MoCl5 adsorbed on a full inhibitor layer of 3-hexyne (bound by hexyne → C6H9* + ½ H2; 3.0 per nm²), less one molecule per cell, on bare Pt(111) (1.67 nm² cell) was studied in rev-vdW-DF2//r2SCAN+rVV10 (remark: not checked against measurements), where its ΔE$_{ads}$ for the molecularly adsorbed state (negative = stable) equals -1.53 eV.

Within HSE06-D3(BJ)//r2SCAN+rVV10, HfI4 adsorbed on amorphous Si$_3$N$_4$ film surface with NH$_2$ and NH site densities of 4.3 and 4.3 nm⁻², respectively (surface cell area 1.16 nm²) (remark: not checked against measurements; includes a surface proton's move; one patch of a glass that a learned potential made; the slab has a lower form) is found to have a ΔE$_{ads}$ for the molecularly adsorbed state (negative = stable) of -2.91 eV.

Tricarbonyl(trimethylenemethane)ruthenium adsorbed on a full inhibitor layer of acetylacetone (enol) (bound by Hacac + OH* → C5H7O2* + H2O; 2.8 per nm²), less one molecule per cell, on wz-CoO(0001) with 5.7 bridging OH nm⁻², as a model of the native oxide on cobalt (surface cell area 1.40 nm²) was studied in HSE06-D3(BJ)//r2SCAN+rVV10 (remark: not checked against measurements), where its ΔE$_{ads}$ for the molecularly adsorbed state (negative = stable) equals -0.66 eV.

Bis(cyclopentadienyl)cobalt adsorbed on a full inhibitor layer of (dimethylamino)trimethylsilane (bound by SiMe3(NMe2) + H* → SiC3H9* + C2H7N; 2.8 per nm²), less one molecule per cell, on amorphous SiO$_2$ film surface with an areal OH density of 4.1/nm² (surface cell area 1.45 nm²) was studied in rev-vdW-DF2//r2SCAN+rVV10 (remark: not checked against measurements; one patch of a glass that a learned potential made; the slab has a lower form), where its ΔE$_{ads}$ for the molecularly adsorbed state (negative = stable) equals -0.68 eV.

(1-ethyl-1,4-cyclohexadiene)(ethylbenzene)ruthenium adsorbed on a full inhibitor layer of ethanol (bound by EtOH → C2H5O* + ½ H2; 5.7 per nm²) on bare Ru(0001) surface (surface cell area 1.57 nm²) was studied in optB88-vdW//r2SCAN+rVV10 (remark: not checked against measurements), where its ΔE$_{ads}$ for the molecularly adsorbed state (negative = stable) equals -0.98 eV.

(1-ethyl-1,4-cyclohexadiene)(ethylbenzene)ruthenium adsorbed on amorphous TiO2 with 4.1 OH per nm² (1.46 nm² cell) was studied in r2SCAN+rVV10 (remark: not checked against measurements; crowded by its periodic images; one patch of a glass that a learned potential made), where its ΔE$_{ads}$ for the molecularly adsorbed state (negative = stable) equals -1.42 eV.

MoO2Cl2 adsorbed on a full inhibitor layer of trimethoxy(propyl)silane (bound by Si(nPr)(OMe)3 + H* → SiC5H13O2* + CH4O; 2.5 per nm²) on amorphous HfO$_2$ film surface with an areal OH density of 6.7/nm² (surface cell area 1.19 nm²) was studied in HSE06-D3(BJ)//r2SCAN+rVV10 (remark: not checked against measurements; one patch of a glass that a learned potential made), where its ΔE$_{ads}$ for the molecularly adsorbed state (negative = stable) equals -0.49 eV.

Trichloro(cyclopentadienyl)hafnium adsorbed on amorphous Ta$_2$O$_5$ film surface with an areal OH density of 4.7/nm² (surface cell area 1.27 nm²) was studied in optB88-vdW//r2SCAN+rVV10 (remark: not checked against measurements; includes a surface proton's move; one patch of a glass that a learned potential made; the slab has a lower form), where its ΔE$_{ads}$ for the molecularly adsorbed state (negative = stable) equals -2.02 eV.

Within ωB97M-V//r2SCAN+rVV10, tetrakis(dimethylamido)hafnium adsorbed on a full inhibitor layer of aniline (bound by aniline + OH* → C6H6N* + H2O; 4.5 per nm²), less one molecule per cell, on amorphous Al$_2$O$_3$ film surface with an areal OH density of 7.2/nm² (surface cell area 1.11 nm²) (remark: not checked against measurements; one patch of a glass that a learned potential made; the slab has a lower form) is found to have a ΔE$_{ads}$ for the molecularly adsorbed state (negative = stable) of -0.85 eV.

Bis(cyclopentadienyl)dihydridomolybdenum adsorbed on a full inhibitor layer of butanethiol (bound by BuSH → C4H9* + S* + ½ H2; 2.7 per nm²) on bare W(110) surface (surface cell area 1.48 nm²) was studied in optB88-vdW//r2SCAN+rVV10 (remark: not checked against measurements), where its ΔE$_{ads}$ for the molecularly adsorbed state (negative = stable) equals -0.87 eV.

H2 adsorbed on a full inhibitor layer of (dimethylamino)trimethylsilane (bound by SiMe3(NMe2) + H* → SiC3H9* + C2H7N; 2.7 per nm²) on model native oxide of W: a-WO$_3$, 4.1 OH nm⁻² (surface cell area 1.46 nm²) was studied in rev-vdW-DF2//r2SCAN+rVV10 (remark: r2SCAN+rVV10 missed its lab check on layers' densities and losses; one patch of a glass that a learned potential made), where its ΔE$_{ads}$ for the molecularly adsorbed state (negative = stable) equals -0.08 eV.

Within rev-vdW-DF2//r2SCAN+rVV10, H2O adsorbed on a full inhibitor layer of (dimethylamino)trimethylsilane (bound by SiMe3(NMe2) + H* → SiC3H9* + C2H7N; 2.7 per nm²) on amorphous MoO$_3$ with 4.1 OH/nm² (model of the native oxide on Mo) (surface cell area 1.46 nm²) (remark: r2SCAN+rVV10 missed its lab check on layers' densities and losses; one patch of a glass that a learned potential made) is found to have a ΔE$_{ads}$ for the molecularly adsorbed state (negative = stable) of -0.34 eV.

Within r2SCAN+rVV10, bis(tert-butylimido)bis(dimethylamido)molybdenum adsorbed on a full inhibitor layer of pyridine (bound by pyridine → C5H4N* + ½ H2; 4.6 per nm²) on bare Mo(110) (1.54 nm² cell) (remark: not checked against measurements) is found to have a ΔE$_{ads}$ for the molecularly adsorbed state (negative = stable) of -0.79 eV.

HfCl4 adsorbed on TiN(111), with a full layer of NH in the places of the next N (0.93 nm² cell) was studied in rev-vdW-DF2//r2SCAN+rVV10 (remark: not checked against measurements), where its ΔE$_{ads}$ for the molecularly adsorbed state (negative = stable) equals -1.31 eV.

Within rev-vdW-DF2//r2SCAN+rVV10, 1-hexene adsorbed on bare Cu(111) surface (surface cell area 0.88 nm²) (remark: this method missed its lab check on desorption) is found to have a ΔE$_{ads}$ for the molecularly adsorbed state (negative = stable) of -0.65 eV.

Within HSE06-D3(BJ)//r2SCAN+rVV10, tricarbonyl(trimethylenemethane)ruthenium adsorbed on a full inhibitor layer of butylphosphonic acid (bound by BuPO3H2 + OH* → PC4H10O3* + H2O; 5.6 per nm²), less one molecule per cell, on Cu$_2$O(100) with 5.6 bridging OH per 100 Å² (model for the native oxide on copper) (surface cell area 1.43 nm²) (remark: not checked against measurements; the reference layer relaxed to a lower form) is found to have a ΔE$_{ads}$ for the molecularly adsorbed state (negative = stable) of -0.61 eV.

Within r2SCAN+rVV10, H2 adsorbed on AlN(0001), with NH2 on three in four of the top Al atoms and NH3 on the rest, carrying the product of Mo(CO)6 → Mo(CO)5* + CO (surface cell area 1.00 nm²) (remark: not checked against measurements; the polar slab has an unscreened field) is found to have a ΔE$_{ads}$ for the molecularly adsorbed state (negative = stable) of -0.07 eV.